Computed values

Compound & Space group & Method & ΔH_f [eV/atom] \\
\hline
Hf3ZrN & Pm-3m & DFT-PBEsol & -0.77 \\